DFT results

Crystal  Symmetry  System  Method  Remark  Result
CoAuSi$_2$  Pmn2$_1$  (010)-oriented surface, film 11.0 angstroms in thickness  BLYP  -  density of states within about 0.2 eV of the Fermi level 0.361 states/eV per atom
ordered Hf$_{0.5}$Zr$_{0.5}$Se$_3$  Pm  2D slab, thickness 1 layer  LDA  doubtful  electron affinity 5.32 eV